Simulation summary

According to hybrid DFT (HSE06), Cu6Al6Si11P20Se4 (P1) has a calculated E_g of 1.98 eV.
According to DFT-PBEsol, tetragonal ordered Hf3Te1.5S0.5 (P4mm) has a mean atomic volume of 22.4 Å^3/atom.
According to AMSET without the carriers' screening of phonons (r²SCAN's bands fitted to HSE06's, with spin-orbit coupling), sulvanite-type Cu3VTe4 (temperature: 600, bands: hse06, carriers: electrons, doping: 19) has a Seebeck coefficient calculated with AMSET at 600 K and an electron concentration of 10¹⁹ cm⁻³ of -531 μV K⁻¹, an AMSET-calculated power factor (PF) at 600 K, maximised over electron concentration of 56.0 μW/(cm K²), an n-type PF_max at 600 K (AMSET, best axis) of 56.0 μW/(cm K²), an AMSET peak σS² along the most favourable axis divided by σS² along the least favourable axis at equal n-type doping and 600 K of 1.0 and a zT_max (n-type, 600 K, assumed κ_lat) of 1.59.
At the DFT (r2SCAN) level, tetragonal TaW2GeSi5(110) surface (I4mm) shows a work function Φ of 4.27 eV.
According to G0W0 from r²SCAN, rhombohedral ScAlCO (R-3m) (start: r²SCAN) has a smallest vertical quasi-particle gap at the G₀W₀ level with an r²SCAN reference of 2.85 eV and a lowest direct bandgap relative to the fundamental bandgap (one-shot GW from r2SCAN) of 1.32 eV.
At the r²SCAN+rVV10 level, the (11-1) surface of Ag2HgSiSe3S (Cm) (remark: perhaps lowered by a distortion) shows a surface energy σ of 0.41 J m⁻².
According to DFT (r2SCAN), hexagonal Nd4NiSi3O13 (P63) (temperature: 300) (remark: without scattering by spins) has a r2SCAN Boltzmann-transport lattice thermal conductivity κ_l along the best-conducting direction at 300 K of 1.12 W/m-K, a κ_L (avg., isotopically pure, 300 K, r2SCAN-BTE) of 1.12 W/m-K, a lattice contribution to the thermal conductivity along a at 300 K (Boltzmann transport, r2SCAN functional) of 1.10 W/m-K, a phonon thermal conductivity along b at 300 K from r²SCAN Boltzmann transport calculations of 1.10 W/m-K and a lattice thermal conductivity κ_L in the c direction at 300 K from the phonon BTE with the r2SCAN functional of 1.12 W/m-K.
At the DFT (r2SCAN) level, trigonal intermetallic Rb3Au3Zn4(11-26) surface (P-3m1) shows a work function Φ of 2.69 eV.
According to hybrid DFT (HSE06), tetragonal BeGe2Si3As2 (P-4m2) has a calculated direct band gap of 1.26 eV.
At the r²SCAN, harmonic level, trigonal potassium strontium tantalum oxide KSr2Ta3O9 (P-3m1) shows a min ω_opt(Γ) (r2SCAN, < 0 if imaginary) of 101 cm⁻¹, a highest q = 0 phonon frequency from the analytic part of the r2SCAN dynamical matrix of 759 cm⁻¹, a min. cell-doubling phonon freq. (r2SCAN, imaginary as negative) of 63 cm⁻¹, a largest imaginary phonon frequency (r2SCAN, given as negative, 0 if none) of 0 cm⁻¹, an upper limit of the r2SCAN phonon spectrum of 826 cm⁻¹ and a ⟨ω_ph⟩ (r2SCAN) of 314 cm⁻¹.
According to DFT (r2SCAN), antifluorite Li2Te (Fm-3m) (carriers: holes, per-atom: 0.1) has a r2SCAN T_c for p-type doping of 0.1 holes per atom of 0.3 K, a r2SCAN superconducting transition temperature from anisotropic theory with 0.1 holes per atom of 0.4 K, a λ (r2SCAN, 0.1 holes/atom) of 0.39 and a r2SCAN logarithmically averaged phonon energy ħω_log at a doping of 0.1 holes per atom of 13.2 meV.
According to r²SCAN+U, triclinic ordered W0.125Mo0.875O3 (P1) has a mean atomic volume of 13.3 Å^3/atom.
According to DFT (r2SCAN), tetragonal magnesium zinc tin antimonide Mg5ZnSn6Sb12 (I-4) has a mean atomic volume of 34.2 Å^3/atom.
At the r²SCAN+rVV10 with the gap of HSE06, with independent particles level, rhombohedral ScHfIrPtSb2 (R3m) shows an extinction coefficient κ of the film at a wavelength of 248 nm of 2.12 and a film n at 248 nm of 2.91.
According to DFT (r2SCAN), trigonal cesium barium tin iodide Cs12BaSn5I12 (P3m1) has a mean atomic volume of 53.1 Å^3/atom.
At the r²SCAN+rVV10 level, C49-TiSi2 shows a rigidity modulus of 118 GPa and a Young's modulus (Y) of 275 GPa. Experiment gives TiSi2 (C49, Cmcm) a Young's modulus of 142 GPa (film, wafer curvature). Experiment gives TiSi2 (Fddd) a shear modulus of 115 GPa.
According to the Bethe-Salpeter equation for an X-ray absorption spectrum (on r²SCAN's bands), triclinic (NO)(PF6) (P1) has a BSE-calculated cross-section σ at the first peak of the oxygen K-edge NEXAFS spectrum of 9.93 Mb.
At the Boltzmann equation in r²SCAN+rVV10 level, trigonal W2SiS6 (P-3m1) (temperature: 300) shows an average lattice thermal conductivity at 300 K (r2SCAN, dispersion-corrected for layered and chain structures) of 83.2 W/m-K, a lowest principal lattice thermal conductivity at 300 K from the phonon Boltzmann equation with r2SCAN force constants of 0.99 W/m-K, an anisotropy factor κ_lat(max)/κ_lat(min) at T = 300 K from the BTE with the r2SCAN meta-GGA of 125.95, a r2SCAN BTE mode-averaged phonon linewidth normalized by frequency at 300 K of 0.40 % and a proportion of κ_L due to wave-like phonon tunnelling at 300 K (Boltzmann equation, r2SCAN) of 0.00 %.
According to hybrid DFT (HSE06), orthorhombic palladium bromide PdBr2 (Pnnm) has a calculated E_g of 2.03 eV.
According to DFT (r2SCAN), hexagonal zirconium beryllium phosphide ZrBeP (P63/mmc) has a formation energy from the elements of -0.89 eV/atom.
According to DFT (r2SCAN), tetragonal intermetallic ScZr2Nb12 (I4/mmm) has a calculated E_g of 0.00 eV.
At the hybrid DFT (HSE06) level, RuP4 (P41212) shows a calculated direct band gap of 1.64 eV. Experimentally, RuP4 (r, CdP4 type, P21/c) has a band gap of 0.38 eV (powder, 300 to 500 K, thermal gap, twice the resistivity activation energy, resistivity vs temperature).
According to DFT (r2SCAN), NaCa2ScO4 (Cmmm) has a B_0 of 119 GPa.
According to DFT (r2SCAN), orthorhombic LiSi7B6 (Cmce) has a B_0 of 112 GPa.
At the DFT (r2SCAN) level, Sc2WB6 (R-3m) shows a ρ(300 K) for 8 nm × 8 nm wire from r2SCAN of 47.9 μΩ cm.
According to DFT (r2SCAN), monoclinic Sc4SbTeBr4 (P2/m) has a lowest plasma energy E_p over electric-field directions of 0.40 eV, an ω_p,mid/ω_p,max (principal values) of 0.97, an α_sol (flat surface) of 65 %, a visible light transmittance of a film 200 nm thick of 6 %, a LSPR quality factor −ε′/ε″ (λ = 555 nm) of 0.00 and an optical reflectivity at a wavelength of 555 nm of 16 %.
According to DFT (r2SCAN), orthorhombic CsPt9CuSiAs2 (Amm2) has a magnetic moment per atom of 0.00 μ_B/atom.
At the DFT (r2SCAN) level, tetragonal rubidium tantalum oxide Rb8Ta6O19 (I4/m) shows a ρ of 5.38 g/cm3, an energy relative to competing phases of -11 meV per atom and an E_coh of 6.02 eV/atom.
According to DFT-PBEsol, orthorhombic lithium germanide LiGe (Cmcm) has a ρ of 3.99 g/cm3, an energy relative to competing phases of 47 meV per atom and a DOS at E_F of 0.21 per eV per atom. Measurements on LiGe (I41/a) find a density of 3.75 g/cm³.
According to DFT (r2SCAN), rhombohedral vanadium beryllium silicide V2Be3Si (R-3m) has a formation energy from the elements of -0.46 eV/atom.
At the DFT (r2SCAN) level, rhombohedral sodium thulium oxide NaTmO2 (R-3m) (temperature: 300) shows a lattice thermal conductivity κ_L in the c direction at 300 K from the phonon BTE with the r2SCAN functional of 4.89 W/m-K.
According to hybrid DFT (HSE06), SrSc2S4 (Pnma) has a calculated direct band gap of 2.32 eV, a ρ of 3.36 g/cm3 and an energy relative to competing phases of -35 meV per atom.